Calculated properties

DFT-HSE06 gives the vacancy–carbon complex (V_B–C_N) in BN in F-43m (spin-1/2 center with charge -1, near-Cs symmetry) a total net spin on boron atoms of -0.02 electrons, a total net spin on carbon atoms of -0.02 electrons and a total net spin on nitrogen atoms of 1.04 electrons.